[r2SCAN+rVV10] C₁₁H₇ClN₄O (#2): electric field gradient Vzz at O = -15.1 ×10²¹ V/m², η of the EFG at O = 0.24, magnitude of the O quadrupole coupling constant = 9.34 MHz, maximum oxygen nuclear quadrupole resonance (NQR) frequency = 2.77 MHz, electric field gradient Vzz at Cl = 34.7 ×10²¹ V/m², η of the EFG at Cl = 0.18
[DFT-r2SCAN] CoRu3 (P-6m2): absorptive part of the interband relative permittivity at 0.5 eV = 66, absorptive part of the interband relative permittivity at 0.75 eV = 67, absorptive part of the interband relative permittivity at 1 eV = 51, absorptive part of the interband relative permittivity at 1.25 eV = 52, absorptive part of the interband relative permittivity at 1.5 eV = 56, absorptive part of the interband relative permittivity at 2 eV = 56
[DFT-r2SCAN] Mn₂Ni₃Si (#194): magnitude of the Ni quadrupole coupling constant = 11.1 MHz, maximum nickel nuclear quadrupole resonance (NQR) frequency = 5.59 MHz, electric field gradient Vzz at Si = -4.33 ×10²¹ V/m², η of the EFG at Si = 0.00
[DFT-r2SCAN] SrAg₃Ge₂ (#12): mean Bader basin volume V_Bader of Sr = 19.8 Å^3, mean Bader basin volume V_Bader of Ag = 20.3 Å^3, mean Bader basin volume V_Bader of Ge = 23.4 Å^3